Computed values

compound & system & method & remark & average initial-state O 1s binding energy shift of the 20 atoms bonded to 2 In and 1 Ga, relative to the average over all O atoms [eV] & average initial-state O 1s binding energy shift of the 7 atoms bonded to 2 In and 2 Ga, relative to the average over all O atoms [eV] & initial-state O 1s core-level shift (CLS) from the mean binding energy of all O sites, averaged over the 15 with 3 In nearest neighbours [eV] & average initial-state O 1s binding energy shift of the 24 atoms bonded to 3 In and 1 Ga, relative to the average over all O atoms [eV] & initial-state O 1s core-level shift (CLS) from the mean binding energy of all O sites, averaged over the 30 with 4 In nearest neighbours [eV] & average initial-state O 1s binding energy shift of the 11 atoms bonded to 1 In and 2 Ga, relative to the average over all O atoms [eV] \\
\hline
a-InGaO (In:Ga = 3:1) & 108 O atoms, defect-free, quenched sample 7 & DFT-r2SCAN & not checked against measurements; a learned potential made the glass & -0.11 & 0.46 & -0.35 & 0.10 & 0.05 & 0.00 \\